Simulation summary

Cd4ZnS3Se2 in Cm, (010) surface, 6.2 Å film by BEEF-vdW → calculated Eg^dir 1.713 eV